DFT results

Compound & Symmetry & Case & Method & Remark & Result \\
\hline
CaZrNb2O8 & I-4m2 & - & HSE06 & - & a-axis lattice constant 7.141 Å; lattice constant c 6.486 Å; density 4.469 g/cm³; mean NN distance 1.898 Å; shortest Zr–neighbor distance in the first coordination shell 2.165 Å; maximum distance from Zr to its first-shell neighbors 2.351 Å \\
Ba3FeSn2O9 & P-3m1 & at 10 GPa & r2SCAN & - & volume 12.8 Å³ per atom \\
Y2ZnSnO6 & C2/m & P = 5 GPa & r2SCAN & - & maximum distance from Y to its first-shell neighbors 2.302 Å; relative change in volume ΔV/V0 -3.311 % \\
Y2SnC & P6_3/mmc & - & PET-OMat-S (machine-learned potential) & - & elastic stiffness c44 40.47 GPa; ν (Hill average) 0.232; longitudinal acoustic velocity (polycrystalline average) 4.921 km/s; polycrystalline shear wave velocity 2.908 km/s; Debye temperature ΘD from the average sound velocity 339.3 K \\
Y3Pd2In3 & P-62m & -2.4% biaxial strain parallel to (0001) & HSEsol & doubtful & DOS within ~0.2 eV of EF 0.487 states/eV per atom; strain energy Es 11.84 meV per atom \\
Co3PdGe4 & C2/m & - & r2SCAN+rVV10 & - & DOS within ~0.2 eV of EF 0.559 states/eV per atom \\
Mg4CdHgS6 & P2/m & - & HSE06 & - & ⟨dNN⟩ (Hg site, 6-fold coordination) 2.729 Å \\
SnHgSe2 & - & freestanding sheet & LDA & doubtful & E_vac − E_CBM 4.59 eV \\
U2RuGa8 & P4/mmm & [001] axis strained uniaxially by +0.8% & PBEsol & not the ground state; doubtful & net spin moment 0.32 μB per atom \\
La2NiSb & Pnma & [001] axis strained uniaxially by +1% & HSEsol & - & computed VBM–CBM gap 0.00 eV \\
SnMoSe4 & C2/m & - & revTPSS & - & computed VBM–CBM gap 0.00 eV \\
NbRu2Al & P4/mmm & -1% biaxial strain parallel to (100) & r2SCAN & - & DOS within ~0.2 eV of EF 0.285 states/eV per atom; mean Fermi velocity ⟨vF⟩ 4.661 10⁵ m/s; strain energy Es 4.538 meV per atom; average of the two in-plane principal stresses (tension taken as positive) -4.739 GPa \\
Lu2SSe2 & Immm & [001] axis strained uniaxially by -1% & mTASK & - & computed lowest direct bandgap 2.836 eV \\
Zr7PtSi8 & Cm & - & HSEsol & - & computed VBM–CBM gap 0.00 eV \\
NaSrSb & P63/mmc & - & HSE06 & - & a-axis lattice constant 5.652 Å; lattice constant c 6.907 Å; density 4.038 g/cm³; mean NN distance 3.327 Å; shortest Sb–neighbor distance in the first coordination shell 3.263 Å; maximum distance from Sb to its first-shell neighbors 3.692 Å \\
SrV2O4 & Cmcm & - & r2SCAN & - & volume 11.2 Å³ per atom \\
Ta5Hf4Ni & P4/mmm & - & PET-OMat-S (machine-learned potential) & - & lowest Γ-point phonon frequency excluding acoustic modes (imaginary reported as negative) 27.75 1/cm \\
KScTe2 & P63/mmc & - & r2SCAN & - & E_form -1.49 eV per atom \\
Sc6CN2 & C2/m & - & r2SCAN & - & Debye temperature ΘD from the average sound velocity 543.5 K \\
PbCa3O4 & Pm-3m & - & WC & - & average electron effective mass 0.72 mₑ \\
Ca2AgAuAs2 & Pmma & - & r2SCAN & - & computed VBM–CBM gap 0.00 eV \\
Au2CdZn & P4/mmm & started as Cmmm & vdW-DF3-opt2 & doubtful: it includes the strain energy of another functional's geometry & E − E(P4/mmm) 46.43 meV per atom \\
ZrSn2O6 & P-31m & - & PBEsol & doubtful & hole eff. mass (directional harmonic avg.) 1.257 mₑ \\
SrPbMgH6 & P3m1 & - & LAK & - & volume 12.9 Å³ per atom \\